At the DFT (PBEsol) level, a 2D slab of Sb3ScSe4Te2 (remark: doubtful) shows an ionization potential of 5.59 eV.

At the DFT (r2SCAN) level, AlCNSi (11-20) (space group P3m1, #156) (6.2 Å thick) shows an ionization potential of 5.30 eV.